Calculated properties

We ran r²SCAN+rVV10 on BiCl3 in Pnma and found that its calculated band-gap energy is 3.6 eV.
We ran r²SCAN on CsNa2Ge17 in Fd-3m and found that its heat of formation is -0.1 eV per atom.
We ran r²SCAN + spin-orbit coupling on tetragonal NaReF8 in P4/nmm and found that its valence-band spin splitting Δv is 0.00 meV, its linear spin-splitting coefficient for holes is 0.00 eV Å, its CB spin splitting is 0.00 meV and its linear spin-splitting coefficient of the conduction band is 0.00 eV Å.
We ran r²SCAN on orthorhombic Ba2AuZn in Amm2 and found that its interband imaginary permittivity ε″ at 3 eV is 4.8 and its interband imaginary permittivity ε″ at 5 eV is 5.7.
When monoclinic C5H5ClNO4Re in P21/c is calculated with r²SCAN+rVV10, the calculated smallest same-k valence-to-conduction gap with SOC is 3.81 eV.
We ran r²SCAN on tetragonal La2ScAu3Ge4 in P-4m2 and found that its average Bader volume of La is 23.0 Å^3, its average Bader volume of Sc is 12.1 Å^3, its average Bader volume of Au is 25.0 Å^3 and its average Bader volume of Ge is 20.7 Å^3.
We ran r²SCAN on orthorhombic Ca3Ni2Sn7 in Cmmm and found that its average Ca Bader charge is 1.38 e, its average Ni Bader charge is -0.61 e and its average Sn Bader charge is -0.42 e.
When monoclinic K2Co3(P2O7)2·2H2O in P21/c is calculated with HSE, the maximum absolute site-projected moment within Co spheres is 2.66 μB.